First-principles data

Task: estimate the HSE06+SOC result for monoclinic SrYAuTe3 (space group #11).
Answer: electrical conductivity per relaxation time σ/τ of the undoped material in its most conductive direction at 600 K 0.0025 ×10¹⁸ per Ω m s, electrical conductivity per relaxation time σ/τ of the undoped material in its most conductive direction at 900 K 0.059 ×10¹⁸ per Ω m s, undoped conductivity-to-relaxation-time ratio in the second most conductive principal direction at 600 K 0.0016 ×10¹⁸ per Ω m s, undoped conductivity-to-relaxation-time ratio in the second most conductive principal direction at 900 K 0.039 ×10¹⁸ per Ω m s, lowest principal conductivity over scattering time at 600 K without doping 0.00048 ×10¹⁸ per Ω m s and lowest principal conductivity over scattering time at 900 K without doping 0.011 ×10¹⁸ per Ω m s

Q: What does DFT-r2SCAN give for orthorhombic Ba2Sc2O5 (space group #55) (remark: without LO-TO splitting)?
A: The highest phonon wavenumber at q = 0 (without LO–TO splitting) is 725 cm-1.

Q: What does r²SCAN+U give for orthorhombic LaMoO4 (space group #63)?
A: The average frequency weighted by the La partial VDOS is 126 cm-1, the average frequency weighted by the Mo partial VDOS is 265 cm-1 and the average frequency weighted by the O partial VDOS is 405 cm-1.

Q: What does r²SCAN and r²SCAN+rVV10 give for rhombohedral ordered In0.5Al0.5As (space group #160) (remark: signs depend on the cell's orientation)?
A: The r33 Pockels coefficient is -2.64 pm/V, the r22 Pockels coefficient is 1.34 pm/V, the r51 Pockels coefficient is 0.64 pm/V and the r13 Pockels coefficient is 0.42 pm/V.

Task: estimate the DFT-r2SCAN result for rhombohedral Y3ScO6 (space group #148).
Answer: average frequency weighted by the Y partial VDOS 201 cm-1, average frequency weighted by the Sc partial VDOS 289 cm-1 and average frequency weighted by the O partial VDOS 408 cm-1

Q: What does r²SCAN+rVV10 give for 4H-PbI2?
A: The frequency of the highest phonon mode is 127 cm-1, the centroid of the phonon DOS is 65 cm-1, the first-moment Debye temperature is 125 K, the widest phononic band gap is 9 cm-1, the ZPVE is 12.1 meV/atom and the c_V(298 K) is 0.161 J/g·K.
In the lab, PbI2 (CdI2 type, P-3m1) shows a Debye temperature of 99.4 K (298 K, from elastic constants, Hill average from single-crystal constants, Brillouin scattering).

Task: estimate the r²SCAN+SOC result for conduction electrons in tetragonal In2Te2S (space group #109).
Answer: 300 K Seebeck coefficient when doped to 1e+18 carriers per cubic centimeter -431 μV/K, 300 K Seebeck coefficient when doped to 1e+19 carriers per cubic centimeter -266 μV/K, 300 K Seebeck coefficient when doped to 1e+20 carriers per cubic centimeter -160 μV/K and 300 K Seebeck coefficient when doped to 1e+21 carriers per cubic centimeter -55 μV/K

Task: estimate the r²SCAN+U and HSE06 result for Na2MnP2O7 (space group P-1).
Answer: ε_s 8.9

Q: What does r²SCAN+SOC give for α-GeTe (space group #160) (remark: The undoped crystal's own electrons and holes change the coefficient by 10 μV/K or more up to 10¹⁸ per cm³ at 600 K and up to 10¹⁹ at 900 K, and the second set's often at heavier doping and lower temperature too. Those values hang on the gap, and on giving electrons and holes the same relaxation time. r2SCAN usually makes a gap too narrow. HSE06 gives these bands a gap of 0.61 eV)?
A: The relaxation-time-normalized electrical conductivity of the undoped crystal parallel to the a axis at room temperature is 0.00079 ×10¹⁸ per Ω m s, the relaxation-time-normalized electrical conductivity of the undoped crystal parallel to the a axis at 600 K is 0.18 ×10¹⁸ per Ω m s, the relaxation-time-normalized electrical conductivity of the undoped crystal parallel to the a axis at 900 K is 1.7 ×10¹⁸ per Ω m s, the undoped electrical conductivity over relaxation time along the c axis at room temperature is 0.0015 ×10¹⁸ per Ω m s, the undoped electrical conductivity over relaxation time along the c axis at 600 K is 0.22 ×10¹⁸ per Ω m s and the undoped electrical conductivity over relaxation time along the c axis at 900 K is 1.6 ×10¹⁸ per Ω m s.

Task: estimate the r²SCAN+SOC result for orthorhombic ordered Cd0.25Zn0.75Se (space group #38).
Answer: intrinsic carrier density at 900 K 3.3e+15 cm^-3

Q: What does r²SCAN+rVV10 give for tetragonal BaAgTeF (space group #129)?
A: The Ag root mean square displacement (1D RMSD) at 298 K is 0.166 Å, the Ba root mean square displacement (1D RMSD) at 298 K is 0.107 Å, the Te root mean square displacement (1D RMSD) at 298 K is 0.118 Å and the F root mean square displacement (1D RMSD) at 298 K is 0.120 Å.

Q: What does DFT-r2SCAN give for Ca3Si2O7 (space group P21/c)?
A: The electron polaron coupling constant α is 2.85, the polaron binding energy for electrons is 177 meV, the electron effective mass including polaronic renormalisation is 0.98 m0, the Fröhlich polaron coupling constant for holes is 7.13 and the average ħω_LO is 60 meV.